α-cristobalite SiO2(101) terminated by 4.9 non-geminal single silanol groups per nm², reaction O-Co(C5H5)* + H2O → O-Co(OH)* + CpH (co-reactant's ligand exchange; following O-H* + CoCp2 → O-Co(C5H5)* + CpH; the grafted Co is bonded to one O and one OH of the surface), surface cell area 1.63 nm²
functional: transition-state theory on HSE06-D3(BJ)//r2SCAN+rVV10
remark: r2SCAN+rVV10 missed its lab check on barriers; a spin crossing wasn't calculated; the products lie above the transition state; the reference surface isn't in its lowest form; the reference surface relaxed to a lower form
decadic logarithm of the rate per available site in 1/s, from the gas phase over the barrier, at 1 Torr and 100 °C: -2.3
decadic logarithm of the rate per available site in 1/s, from the gas phase over the barrier, at 1 Torr and 200 °C: -1.5
decadic logarithm of the rate per available site in 1/s, from the gas phase over the barrier, at 1 Torr and 300 °C: -0.9
decadic logarithm of the rate per available site in 1/s, from the gas phase over the barrier, at 1 Torr and 400 °C: -0.5

clean Si(001)-(2×1), reaction SiH4(g) → SiH3* + H* (dissociative adsorption) at facing atoms of two dimer rows (bare Si and bare Si), surface cell area 2.36 nm²
functional: r2SCAN+rVV10
TS distance between the two Si atoms that become bonded: 3.09 Å
d(H–Si) at the TS (bond formed): 1.73 Å
d(Si–H) at the TS (bond cleaved): 1.65 Å
lower bound on ν‡ (imaginary mode, absolute value): 87 cm^-1

Sb-doped InGaZnO4 (R3m, 6.25% of In sites, 7.7×10²⁰ cm⁻³), Ga and Zn ordered into separate layers, periodic impurities in the neutral charge state, lattice vectors from r2SCAN before doping, SOC off
functional: LAK on r2SCAN geometries
remark: not checked against measurements; one dopant per cell can't show mixed charge states
host-band free-carrier count per dopant: 0.00

(0001) face of beta-Si3N4 carrying 6.0 NH2 sites and 6.0 NH sites per nm², band of the Si-N stretch of NH2 bonded to Si (mixed with the motion of the slab's own bonds; one mode per cell) at the reacting site after the step N-MoF5* + NH3 → N-MoF4(NH2)* + HF (earlier: MoF6 binds at N-H and loses F as HF; one surface proton had also moved), 1.5 nm² supercell
functional: DFT-PBEsol
remark: the product may have lower forms
mean internuclear distance r of the bonds taking part in the stretch: 1.729 Å

(2×1)-reconstructed Si0.5Ge0.5(100) with each dimer atom capped by one Cl, reaction Cl* + Ge2H6 → H* + GeH2(GeH3)Cl, 1.22 nm² surface unit cell
functional: optB88-vdW//r2SCAN+rVV10
remark: r2SCAN+rVV10 missed its lab check on barriers; a lower path may exist; a lower, reacted state exists; one random arrangement of the alloy
ETS − EIS, with the adsorbed state as initial state (IS): 1.26 eV

layer of F adatoms on the Si-terminated C49-TiSi2(021) surface (a < c < b setting), 1.36 nm² surface supercell
functional: rev-vdW-DF2
remark: not checked against measurements; the surface itself rearranges; lies above a mixture of thinner and denser layers in rev-vdW-DF2
adlayer formation energy per adsorbate at 7.4/nm², with gas-phase F2 as the reference state: -3.97 eV

MnP-type tungsten phosphide
functional: rev-vdW-DF2
nearest-neighbor P-P distance: 2.814 Å
closest P-W contact: 2.471 Å
nearest-neighbor W-W distance: 2.859 Å

low-density a-InGaZnO4 model with ρ = 5.24 g·cm⁻³, metal with the most spin at an O vacancy holding one H (charge 0; with one electron trapped on metals)
functional: LAK on r2SCAN geometries
remark: not checked against measurements; a learned potential made the glass; the isotropic part lacks core polarization; such forms are almost never the stable ones; some sites may ionize in a larger cell
isotropic ¹¹⁵In hyperfine coupling (mean over 8 sites where that is In): 4924 MHz
isotropic ¹¹⁵In HFCC (minimum over 8 sites with In as that atom): 2721 MHz
highest ¹¹⁵In Fermi contact hyperfine coupling over 8 sites where the metal in question is In: 7016 MHz
scatter (1σ) of the isotropic ¹¹⁵In hyperfine coupling (over 8 sites where that is In): 1625 MHz

sublimation Ir2(cod)2(OEt)2(s) → Ir2(cod)2(OEt)2(g), molecular crystal, SG P2/c, 2 f.u./primitive cell
functional: r2SCAN+rVV10//rev-vdW-DF2
remark: the same calculation in rev-vdW-DF2 missed its lab check on differences between like compounds
sublimation energy excluding zero-point and thermal contributions: 159.9 kJ/mol
Δ_subH at 298 K (approximated by static Δ_subE − 2RT): 155.0 kJ/mol

MgO/CaO superlattice (rock salt, (001) orientation), repeating sequence of 1 then 1 cation planes, unstressed cell
functional: DFT-PBEsol
remark: not checked against measurements
energy relative to 0.5 rock-salt MgO + 0.5 rock-salt CaO: 298.4 meV per formula unit

O(2×1)/Mo(110) with threefold-hollow adsorption at θ_O = 0.5, surface Mo atom (bonded to H, O and 10 Mo, and to Ge of the adsorbate; 1.1 Å below the adsorbate-free surface's top heavy atom; one of 2 alike) beside reacted GeH4 (split into GeH3 (on Mo) and H (on Mo)), at a coverage of 0.89/nm²
functional: RPBE ΔSCF on r2SCAN+rVV10 geometries
remark: its lab check passed, but had no case like this; other products may be lower
binding energy Eb of the molybdenum 3d5/2 level with respect to the Fermi energy after calibration to one experimental line: 228.00 eV
Mo 3d5/2 BE shift from the substrate signal: 0.10 eV

one N atom replacing one O atom in a-In2O3, O site with In nearest neighbors at 2.12, 2.13, 2.26 and 2.36 Å before doping, EC − EF = 0, energies referred to ½N2 and ½O2
functional: DD-PBE0
remark: a learned potential made the glass; not checked against measurements, and a related check on crystals missed; a single hole may be bound too weakly; one site in one model
ΔEf (charge 0): 4.89 eV

clean (100) surface of MgO, Zr atom (bonded to 4 Cl, and to O of the surface) of intact adsorbed ZrCl4, at a coverage of 0.71/nm²
functional: r2SCAN ΔSCF on r2SCAN+rVV10 geometries
remark: its lab check passed, but had no case like this; its calibration, in a metal, may not carry over; a bond of the surface opens; less sure, as electrons probably drifted into a level that the hole pulls down; less sure for a transition metal in a compound
Zr 3d5/2 core-electron binding energy (CEBE) from the adsorbate-free substrate's vacuum level on a scale anchored to one measured line: 186.93 eV

wurtzite AlN with In on 25% of the cation sites, with the dopants filling whole columns along c, stress-free, Al36In12N48 cell
functional: HSE06 on r2SCAN+rVV10 geometries
remark: this method missed its lab check
calculated electronic band gap (counting any defect levels): 3.59 eV

Si dangling bond back-bonded to two Si and one O near the HfSiO4/Si(001) interface, 0.6 Å above the lower Si(001)/HfSiO4 interface, in the Si, interface 2
functional: DFT-HSE06
remark: one site in one model; one charge is only metastable; a nearby site is lower; a lower state of another sort isn't counted; this method failed its lab check
Et − Ev (0/-1), Si: 1.14 eV
Ec − E(0/-1), Si: -0.02 eV
Et − Ev (0/-1), a-HfSiO4: 4.47 eV
conduction band minimum of amorphous HfSiO4 minus the (0/-1) charge transition level: 1.43 eV

OH-terminated amorphous HfO2 (6.7 OH nm⁻²), reaction O-H* + RuCpEt(CO)2 → O-RuEt(CO)2* + CpH (RuCpEt(CO)2 = dicarbonyl(cyclopentadienyl)(ethyl)ruthenium), 1.19 nm² surface unit cell
functional: r2SCAN+rVV10
remark: this method missed its lab check on barriers; a higher saddle may lie on the way; one patch of a glass that a learned potential made
ETS − EIS, with the adsorbed state as initial state (IS): 1.38 eV
ΔETS (vs. separated reactants): 0.33 eV

monoclinic AuAl [P21/m], interstitial aluminum, lattice parameter β = 92 deg
functional: RPBE
remark: the same calculation in r2SCAN missed its lab check on diffusion in compounds; a lower path may exist
energy barrier for defect migration across (100): 0.42 eV
total diffusion activation energy, E_form + E_mig, across (100) in the stoichiometric crystal at 300 °C: 2.14 eV
migration barrier along b: 0.08 eV
activation energy for diffusion along b (formation + migration), stoichiometric crystal at 300 °C: 1.79 eV
energy barrier for defect migration across (001): 0.61 eV
total diffusion activation energy, E_form + E_mig, across (001) in the stoichiometric crystal at 300 °C: 2.32 eV

hydroxylated monoclinic ZrO2(-111), with 4.5 bridging OH per nm², reaction Ru(chd)(CO)3 → RuC9H8O3* (in which its C bonds to the surface's O; Ru(chd)(CO)3 = tricarbonyl(1,3-cyclohexadiene)ruthenium), 1.33 nm² cell, gas at 10 Pa
functional: transition-state theory on HSE06-D3(BJ)//r2SCAN+rVV10
remark: r2SCAN+rVV10 missed its lab check on sticking probabilities; with estimated vibrations
lg(k/s⁻¹) for the reaction starting from the adsorbed state, 250 °C: 1.7

the reaction CH2CHCH2O* → CHCHCH2O* + H* on Co(0001)
functional: harmonic transition-state theory on RPBE//rev-vdW-DF2
log₁₀ of the forward rate constant kf (s⁻¹) at 200 °C: 7.3
log₁₀ of the forward rate constant kf (s⁻¹) at 300 °C: 8.3
log₁₀ of the forward rate constant kf (s⁻¹) at 400 °C: 9.1
log10 of the reverse rate coefficient in s⁻¹ per surface site at 300 °C, for unit coverages of the reacting species: 8.6

the gas-phase dissociative ionization e⁻ + AsHMe2 → AsHMe + CH3⁺ + 2 e⁻
functional: ωB97M-V//ωB97X-D3(BJ)
remark: not checked against measurements
0 K thermochemical threshold energy: 12.43 eV

the gas-phase insertion WO2Cl2 + SiCl2 → WO2(SiCl3)Cl
functional: PBE0-D3(BJ)//ωB97X-D3(BJ)
remark: the same calculation in ωB97M-V missed its lab check on transition metals' reaction enthalpies
reaction enthalpy ΔHr (298 K): -121.8 kJ/mol

amorphous Ga-Zn oxide (Ga:Zn = 5:1), O atom (neighbours Ga at 1.82 Å (which has 4 O), Ga at 1.84 Å (5 O), Ga at 1.90 Å (4 O); 2.58 Å from the defect) at interstitial H (charge -1; as H on metal; nearest metals Ga at 1.6 Å, Ga at 2.5 Å, Ga at 2.8 Å, Ga at 3.0 Å and Ga at 3.3 Å)
functional: r2SCAN ΔSCF
remark: not checked against measurements; a learned potential made the glass; usually not the lowest form at this charge; without the cell's charged background, about 0.2 eV higher per unit of positive charge
O 1s core-level binding energy shift relative to the O average in the defect-free film: -0.49 eV

gas-phase reaction Ti(vinyl)4 → Ti(vinyl)3 + vinyl
functional: a collision-limit estimate on CCSD(T)//PBE0-D3(BJ)
remark: not checked against measurements
upper limit of log10 k∞ (k∞ in s⁻¹) at 200 °C: -10.4
upper limit of log10 k∞ (k∞ in s⁻¹) at 300 °C: -5.4
upper limit of log10 k∞ (k∞ in s⁻¹) at 400 °C: -1.8

tetragonal Pt5AgP [P4/mmm], r2SCAN-relaxed structure
functional: LAK + Boltzmann transport with a constant mean free path
remark: the same calculation in r2SCAN missed its lab check; the lattice has imaginary phonons at 295 K in one or more functionals; the mean Hall coefficient's sign depends on the scattering that is assumed
295 K ordinary Hall coeff. (low field, B along a, − for electrons, + for holes): 1.01 ×10⁻¹⁰ m³/C
low-field ordinary Hall coefficient RH at 295 K for B ∥ c: 0.732 ×10⁻¹⁰ m³/C
direction-averaged initial slope dρ_H/dB of the ordinary Hall resistivity at 295 K (negative if electron-like): 0.921 ×10⁻¹⁰ m³/C

NH2(ad) on a Rh(111) slab preloaded with 1.9 C5H4Et groups per nm², 1.57 nm² surface supercell
functional: rev-vdW-DF2
remark: this method missed its lab check on clean surfaces
formation energy referenced to gas-phase NH3 and H2: -0.23 eV

SiHCl3* -> SiHCl2* + Cl* on IrSi(011) with Si termination, in the b < a < c setting
functional: RPBE//rev-vdW-DF2
remark: the path may rise further; only an estimate, as no saddle converged; the reactant is unbound in this method, so this means little
Ea from the adsorbed reactant: 0.17 eV

O interstitial in amorphous In-Ga-Zn-O (In:Ga:Zn = 1:3:6), at a site where it rests at charge 0 as a peroxide ion, with O bonded to Ga at 1.93 Å, Ga at 1.95 Å, and O bonded to Zn at 1.97 Å, Zn at 2.05 Å
functional: DFT-r2SCAN
remark: a learned potential made the glass; not checked against measurements, and a related check on crystals missed; the RPA puts such levels lower in energy; one site in one model
trap depth Ec − Et (0/2−): 1.00 eV

amorphous In-Ga-Zn oxide (In:Ga:Zn = 2:1:1), O atom (bonded to 2 In and 1 Zn at 1.89 to 2.12 Å), defect-free, quenched sample 7
functional: HSE06 on r2SCAN geometries
remark: such values missed their lab check; a learned potential made the glass
¹⁷O quadrupole coupling constant (C_Q): 4.28 MHz

[Pd(C2H7NO)(H2O)2]²⁺ dissolved in water, square planar, singlet, ligand bound by 1 alcohol OH and 1 amine N, protonated at coordinated alcohol O; ligand, in any protonation state: ethanolamine
functional: B3LYP-D4/C-PCM with 12 explicit outer waters
mean coordination bond length ⟨Pd–N(amine)⟩: 2.012 Å
mean bond length from Pd to the ligand's alcohol OH: 2.050 Å
Pd–water bond distance (avg.): 2.071 Å
number of hydrogen bonds donated to outer-sphere water molecules: 7
number of solute–outer water hydrogen bonds with the solute as acceptor: 2

WZ GaN(0001) between (0001)-oriented titanium plates with no voltage across them, 8 cation planes thick, hcp Ti strained to fit the film, single domain
functional: PBEsol with a finer k-mesh on r2SCAN+rVV10 geometries
remark: the same calculation in r2SCAN+rVV10 missed its lab check; an electrode reconstructed; an interface reacted; carriers spilled into the film in r2SCAN+rVV10, so barriers and fields reflect a pinned band edge, not the interface; includes any change in the interface's bonding
ΔΦB for electrons (P away from electrode − P toward electrode): -1.16 eV

polar orthorhombic (Pca21) Hf0.75Zr0.25O2 with La on 12.5% of the cation sites and compensating vacancies on 3.12% of the O sites, zero external stress, random alloy modelled by one Hf21Zr7La4O62 SQS
functional: r2SCAN+rVV10
Z*(La), mean: 4.26 e
Z*(Hf), mean: 5.18 e
Z*(Zr), mean: 5.26 e
Z*(O), mean: -2.62 e

Ti/1T-PtSe2 monolayer with one upper-face Se monovacancy (one Ti atom, no substrate), transition state for permeation through the layer
functional: r2SCAN+rVV10
z coordinate relative to the sheet's mid-plane: -1.46 Å
QB(Ti): 1.45 e
Ti magnetic moment (Hirshfeld): 0.84 Bohr magnetons
N↑ − N↓: 0 Bohr magnetons
shortest titanium–selenium distance: 2.36 Å
shortest titanium–platinum distance: 2.60 Å